## SrGaTaO5 [C2/c], (010) surface, 9.2 Å film
r2SCAN meta-GGA results
electron affinity: 4.1 eV

## SrMgAu [Pnma, orthorhombic]
SevenNet-0 (machine-learned potential) results
energy of formation: -0.6 eV/atom

## HfNbMn<sub>2</sub> [P4/mmm, tetragonal], (110) surface plane, 8.7 Å film
HSE06 hybrid DFT results
density of states within about 0.2 eV of the Fermi level: 0.518 states/eV per atom
spin polarisation near the Fermi level: -20.52 %
largest spin moment on one atom: 3.519 μB

## SrCa<sub>2</sub>Te<sub>3</sub> [P-3m1, trigonal]
DD-r²SCANH results
computed widest gap near the Fermi level: 2.900 eV
computed gap between filled and empty levels: 2.900 eV

## Ba<sub>2</sub>Au<sub>3</sub>Zn<sub>4</sub>Sn [P-4m2, tetragonal], neutral missing Zn atom (v<sub>Zn</sub>) (site 3 of 3), 30-atom cell, from the pure elements
HSE06 hybrid DFT results
remark: doubtful: it includes the strain energy of another functional's geometry
defect formation energy: 0.6 eV

## NaBaAgSnSe<sub>4</sub> [I-4, tetragonal], (100) surface plane, 14.8 Å film
r²SCAN+SOC results
electron affinity: 4.1 eV

## BaZnP<sub>2</sub>O<sub>7</sub> (barium zinc pyrophosphate) [P-1, triclinic], Lu dopant on a Ba site (Lu<sub>Ba</sub>), 1 in 4
HSE06 hybrid DFT results
remark: doubtful: the cell isn't fully relaxed
computed widest gap near the Fermi level: 3.623 eV
computed gap between filled and empty levels: 1.611 eV
net spin moment of the cell: 1 μB
largest spin moment on one atom: 0.106 μB

## (100) tetragonal Cs2PdI2Cl4 surface [No. 139], 8.0 Å film
GGA-PBEsol results
ionization energy: 6.3 eV

## Mn2CoZn [P4mm], (110) surface, 4.0 Å film
HISS results
density of states within about 0.2 eV of the Fermi level: 0.313 states/eV per atom
spin polarisation near the Fermi level: -26.18 %
largest spin moment on one atom: 4.044 μB

## MnAu<sub>2</sub>Zn [Fm-3m, cubic], (110) surface plane, 8.9 Å film
r²SCAN+rVV10 results
surface energy: 1.3 J/m2

## LaTiPO [P4/nmm, tetragonal], Zr dopant on a La site (Zr<sub>La</sub>), 1 in 8
WC results
remark: doubtful: it includes the strain energy of another functional's geometry
substitution energy: 1.0 eV

## MgScRhPt [F-43m, cubic], (110) surface plane, 8.9 Å film
HSE06 hybrid DFT results
remark: doubtful: it includes the strain energy of another functional's geometry
surface energy: 1.6 J/m2